| formula | space group | system | theory | remark | net moment [μB per atom] | lab value |
|---|---|---|---|---|---|---|
| EuMgAl$_3$ | #22 | - | HSE | - | 1.41 | - |
| Fe$_3$Co$_2$Pt$_4$(100) | #12 | 7.9-Å-thick slab | BLYP | - | 1.55 | - |
| TiNb$_2$Mn$_3$ | #123 | - | AM05 | - | 0.00 | - |
| Zr$_5$VRu$_4$(110) | #123 | 6.8-Å-thick slab | r²SCAN | - | 0.32 | - |
| MnPt$_3$Cu(010) | #63 | 9.2-Å-thick slab | GGA-PBEsol | not the ground state | 0.75 | - |
| BaIrRhCu | R3m | (11-20) surface, 6.5 Å film | r²SCAN | - | 0.22 | - |
| HoVO4 | I41/amd | - | PBEsol+U+SOC | - | 0.65 | - |
| Pu2Pd2In | P4/mbm | (101) surface, 6.9 Å film | SOGGA | not the ground state | 2.25 | - |
| TaCo$_2$Ni(100) | #119 | 7.2-Å-thick slab | GGA-PBEsol | - | 0.38 | - |
| Fe$_5$Co$_3$Pd$_2$(101) | #123 | 5.4-Å-thick slab | GGA-PBEsol | - | 2.06 | - |
| BaMnCoP$_2$(100) | #119 | 3.8-Å-thick slab | r2SCAN+rVV10 | - | 1.05 | - |
| Ti$_2$Sn | - | (10-10) surface slab, ~8 Å thick, outermost Sn replaced by Ga | LDA (VWN) | - | 0.00 | - |
| FePdNi$_2$B$_2$ | #42 | - | r²SCAN | - | 0.47 | - |
| V$_3$Se$_4$ | #12 | - | GGA-PBEsol | not the ground state | 0.27 | - |
| PtNi$_3$ | #166 | - | HSE | - | 0.97 | Ni0.75Pt0.25 (alloy): saturation moment per atom = 0.44 μB |
| PrCd$_2$ | - | (10-10) surface slab, ~9 Å thick, outermost Cd replaced by In | GGA-PBEsol | - | 0.80 | - |
| MnCu$_2$Zn$_6$ | #12 | - | HSE | not the ground state | 0.45 | - |
| Mn2CuCoSe4 | P-42m | - | r2SCAN-L | doubtful | 0.75 | - |
| NpOS | P4/nmm | - | TM | - | 1.00 | - |
| VTlF$_2$ | - | (11-20) surface slab, ~10 Å thick, indexed on the ordered crystal's axes, outermost Tl replaced by In | HSE | - | 0.75 | - |
| Mn$_2$AsSb(11-20) | #187 | 3.7-Å-thick slab | HISS | - | 2.00 | - |
| Mn$_3$Fe$_2$Ge$_3$ | #193 | - | rMS-RPBEl | - | 1.59 | - |
| MnAg$_3$Pt$_5$ | #44 | - | r²SCAN | - | 0.55 | - |
| Co$_2$PtNi$_2$ | - | (001) surface slab, ~8 Å thick ({110} of the parent tetragonal lattice), outermost Co replaced by Pd | GGA-PBEsol | - | 0.76 | - |